Computed values

Calculations on Va$_{Bi}^{0}$ in a sheet of BiRhBr$_6$ (32-atom simulation cell, with respect to the elemental phases) with vdW-DF2 (remark: doubtful: it includes the strain energy of another functional's geometry) yield a defect formation energy of 3.90 eV.
Calculations on the Ba$_2$MnB$_2$O$_6$ (100) surface (space group #12) (12.5 Å thick layer) with HISS (remark: not the ground state) yield a calculated bandgap of 3.79 eV.